Computed values

DFT (r2SCAN) predicts that the (010) surface of Cr4N (Fdd2) (9.2 Å film) has a computed band gap of 0.0 eV.

DFT-PBEsol predicts that ZnAl4As4Se (R3m) has a bulk modulus of 70 GPa.

DFT (r2SCAN) gives a neutral Cr vacancy in CrNi6Sb (P4/mmm) (32-atom cell) (remark: doubtful: the cells may be in different spin or electronic states, so their differences needn't come from the stated change) a density of states within about 0.4 eV of the Fermi level of 0.886 states/eV per atom, a spin polarisation near the Fermi level of 2.12 % and a net spin moment of the cell of 16.15 μB.

DFT-PBEsol gives a (001)-oriented tetragonal La2Sb surface (P4/nmm) (9.0 Å film) a density of states within about 0.2 eV of the Fermi level of 1.621 states/eV per atom.